Calculated properties

PBEsol gives ZnCdGeSiAs₄ in I4̄, No. 82 an electronic density of states near the Fermi level (within about 0.4 eV) of 0.156 states/eV per atom, a G_VRH of 31.37 GPa, an E_Hill of 81.30 GPa, a highest zone-center phonon frequency of the computed cell of 380.5 cm-1, an energy relative to the composition-weighted average of Zn₂GeSiAs₄ and Cd₂GeSiAs₄ in their I4̄2m forms of 5.323 meV per atom and a ν (Hill average) of 0.296.
HSE03 predicts that CoNiAs in P4/nmm, No. 129 (remark: doubtful: the average over energy may be far from the value at the Fermi level itself, and can even change the other way) has an electronic density of states near the Fermi level (within about 0.4 eV) of 0.253 states/eV per atom.
PBEsol gives Zn₂Pb₂BiAsSb₂ in P1, No. 1 an electronic density of states near the Fermi level (within about 0.4 eV) of 0.222 states/eV per atom, a G_VRH of 17.12 GPa, an E_Hill of 45.33 GPa, a highest zone-center phonon frequency of the computed cell of 230.0 cm-1, an energy relative to the composition-weighted average of ZnPbAsSb and ZnPbBiSb in their Cc forms of 3.089 meV per atom and a ν (Hill average) of 0.324.
r2SCAN+rVV10 predicts that NbZr₂Zn₃ in P4/mmm, No. 123 has an electronic density of states near the Fermi level (within about 0.4 eV) of 0.616 states/eV per atom.
HSE06 gives ZrGaAl₂ in Fmmm, No. 69 an electronic density of states near the Fermi level (within about 0.4 eV) of 0.259 states/eV per atom and a highest zone-center phonon frequency of the computed cell of 330.5 cm-1.
HSE06 gives Pt₁₀CuNi in Imm2, No. 44 an electronic density of states near the Fermi level (within about 0.4 eV) of 0.682 states/eV per atom, a DOS spin polarization near E_F of -46.19 % and a largest local spin magnetic moment μ_spin of 1.500 μB.
HISS gives ScAuAg in P4/mmm, No. 123 an electronic density of states near the Fermi level (within about 0.4 eV) of 0.274 states/eV per atom.
r²SCAN predicts that HfZr₂N₃ in P6̄m2, No. 187 (constrained to the HfNb₂N₃ lattice) has an electronic density of states near the Fermi level (within about 0.4 eV) of 0.296 states/eV per atom.
r²SCAN predicts that SnCSi₃ in Cm, No. 8 has an electronic density of states near the Fermi level (within about 0.4 eV) of 0.111 states/eV per atom and a highest zone-center phonon frequency of the computed cell of 778.1 cm-1.
HSE06 predicts that Ta3AgAu2 in C2/m has an electronic density of states near the Fermi level (within about 0.4 eV) of 0.570 states/eV per atom, a G_VRH of 75.36 GPa, an E_Hill of 200.4 GPa, a highest zone-center phonon frequency of the computed cell of 169.1 cm-1, an energy relative to the composition-weighted average of TaAu and TaAg in their P4/mmm forms of -13.73 meV per atom and a ν (Hill average) of 0.330.
LDA gives HfZrSeTe₃ in Cm, No. 8 an electronic density of states near the Fermi level (within about 0.4 eV) of 0.261 states/eV per atom.
TASK gives HfPd₂Al in P4/mmm, No. 123 an electronic density of states near the Fermi level (within about 0.4 eV) of 0.576 states/eV per atom.
rVV10 predicts that SnMo₃Se₂Te₆ in P3m1, No. 156 (remark: doubtful) has an electronic density of states near the Fermi level (within about 0.4 eV) of 0.294 states/eV per atom.
r²SCAN gives Fe₂GaB₂ in P2/m, No. 10 an electronic density of states near the Fermi level (within about 0.4 eV) of 0.256 states/eV per atom, a DOS spin polarization near E_F of -4.59 %, a highest zone-center phonon frequency of the computed cell of 921.0 cm-1 and a largest local spin magnetic moment μ_spin of 1.609 μB.
LDA predicts that Ta₂HfNbC₂ in P1̄, No. 2 has an electronic density of states near the Fermi level (within about 0.4 eV) of 0.435 states/eV per atom.
MS-B86bl gives Pt₃Pd₃Ag₃In₂Ga in Cmm2, No. 35 an electronic density of states near the Fermi level (within about 0.4 eV) of 0.288 states/eV per atom.
HSE06 gives CdRh₂In in Fm3̄m, No. 225 an electronic density of states near the Fermi level (within about 0.4 eV) of 0.295 states/eV per atom and a highest zone-center phonon frequency of the computed cell of 190.0 cm-1.
r²SCAN gives AlRhNiZn in Imm2, No. 44 an electronic density of states near the Fermi level (within about 0.4 eV) of 0.400 states/eV per atom and a highest zone-center phonon frequency of the computed cell of 321.6 cm-1.
MVS predicts that Co3NiV2Si6 in Fmm2 has an electronic density of states near the Fermi level (within about 0.4 eV) of 0.335 states/eV per atom.
SCAN+rVV10 predicts that WTi₂C₂Si in P6₃/mmc, No. 194 has an electronic density of states near the Fermi level (within about 0.4 eV) of 0.451 states/eV per atom.
HSE06 gives Ni9GaGe2 in P-3m1 an electronic density of states near the Fermi level (within about 0.4 eV) of 0.174 states/eV per atom, a DOS spin polarization near E_F of 64.32 % and a largest local spin magnetic moment μ_spin of 0.650 μB.
r²SCAN gives Ca2O2Br3 in C2/m an electronic density of states near the Fermi level (within about 0.4 eV) of 0.413 states/eV per atom and a highest zone-center phonon frequency of the computed cell of 1134 cm-1.
SCAN+rVV10 predicts that TaGe in Cmmm, No. 65 has an electronic density of states near the Fermi level (within about 0.4 eV) of 0.626 states/eV per atom.
WC predicts that TaAu₄ in C2/m, No. 12 (constrained to the VAu₄ lattice) has an electronic density of states near the Fermi level (within about 0.4 eV) of 0.692 states/eV per atom.
rSCAN predicts that VTa4NbC6 in P3m1 has an electronic density of states near the Fermi level (within about 0.4 eV) of 0.352 states/eV per atom.
r²SCAN gives Ta₉Sn₂Pb in C2/m, No. 12 an electronic density of states near the Fermi level (within about 0.4 eV) of 0.665 states/eV per atom.
HSEsol+SOC gives HfTiTa₂Ge₂ in I4mm, No. 107 an electronic density of states near the Fermi level (within about 0.4 eV) of 0.396 states/eV per atom.
PBEsol gives W₅TaN₆ in P3m1, No. 156 an electronic density of states near the Fermi level (within about 0.4 eV) of 0.665 states/eV per atom.
r²SCAN predicts that BaPtAlIn in Cm, No. 8 (remark: doubtful) has an electronic density of states near the Fermi level (within about 0.4 eV) of 0.574 states/eV per atom.
HSE06 gives Pd₃CuNi₂In₆ in R3̄, No. 148 an electronic density of states near the Fermi level (within about 0.4 eV) of 0.346 states/eV per atom.
HSE06 gives ScCoIr₂B₂ in Cccm, No. 66 (-1% biaxial strain parallel to (010)) (remark: doubtful: the differences between the cells may be largely numerical noise or rounding) an electronic density of states near the Fermi level (within about 0.4 eV) of 0.251 states/eV per atom.
r²SCAN gives Hf₂NbRh₆Zn₃ in Immm, No. 71 (-2.25% uniaxial deformation along [010], cell otherwise fixed) an electronic density of states near the Fermi level (within about 0.4 eV) of 0.401 states/eV per atom, an elastic strain energy of 6.223 meV per atom and a uniaxial stress σ (positive in tension) of -6.251 GPa.